Computed values

Calculations on trigonal RbK2Gd(PO4)2 in P-3m1 with r²SCAN yield a cell volume per atom of 15.6 Å³ per atom.